First-principles data

crystal  symmetry  theory  result
Pt5Cu3  No. 1  r2SCAN meta-GGA  platinum 5d density of states at the Fermi energy per eV per platinum atom 1.11; copper 3d density of states at the Fermi energy per eV per copper atom 0.28
ScRu6Ga5  No. 65  r2SCAN meta-GGA  average Bader volume of Sc 9.1 Å^3; average Bader volume of Ru 16.8 Å^3; average Bader volume of Ga 11.4 Å^3
TiNiZn  No. 189  r2SCAN meta-GGA  formation energy per atom -0.34 eV/atom
Y4Ta2Ge3C3  No. 15  r2SCAN meta-GGA  ρλ figure of merit along the worst transport axis 101 ×10⁻¹⁶ Ω m²
ScZr2Se  Cmcm  r2SCAN meta-GGA  EFG V_zz (Sc) 4.79 ×10²¹ V/m²; η_Q(Sc) 0.29; magnitude of the Sc quadrupole coupling constant 25.5 MHz; highest-frequency Sc NQR line 5.41 MHz; EFG V_zz (Zr) -2.75 ×10²¹ V/m²; η_Q(Zr) 0.61
Sr4N2HBr  No. 166  r2SCAN meta-GGA  electron effective mass m_n* (density of states) 2.2 m0; 300 K effective density of conduction-band states N_C 8e+19 per cm³; energy separation between the two lowest conduction bands 0.13 eV; hole effective mass 17 m0; valence-band density-of-states effective mass 28 m0; effective density of states for holes at T = 300 K 3.8e+21 per cm³
YRh3C  No. 221  r2SCAN meta-GGA  K_0 213 GPa
Ni4IrCu4  I4/mmm  r2SCAN meta-GGA  formation energy per atom 0.08 eV/atom
NbPd5  No. 65  r2SCAN meta-GGA  modulus of elasticity in shear 78.0 GPa; modulus of elasticity in tension 207 GPa; ν 0.32; D_calc 11.4 g/cm3; B 196 GPa; Ranganathan–Ostoja-Starzewski anisotropy index 0.36
BaDy2Se4  No. 62  r²SCAN+rVV10 shifted to the HSE06 gap  a-axis refractive index at 589 nm 2.63; refractive index along the b axis at 589 nm 2.71; refractive index for 589 nm light polarised parallel to the c-axis 2.69
CoNi6Pt  No. 187  r2SCAN meta-GGA  volume scaling exponent of the magnetic moment 0.98; B 220 GPa
Mg2AlSn  No. 11  r2SCAN meta-GGA  C_abs/V of a small sphere in water (400–700 nm) 7.0 μm²/μm³; C_abs/V of a small sphere in water (700–1350 nm) 4.1 μm²/μm³